DFT results

Formula, Space group, Case, Functional, Remark, Common logarithm of the equilibrium N-to-host atom ratio in solid solution at 100 °C, Common logarithm of the equilibrium N-to-host atom ratio in solid solution at 400 °C, Common logarithm of the equilibrium N-to-host atom ratio in solid solution at 800 °C
NbAl3, I4/mmm, "interstitial N atom (N_i), P_N2 = 1 bar, solid solution only, compounds not considered", PBEsol on rescaled r²SCAN geometries, not checked against measurements, -11.3, -8.4, -6.9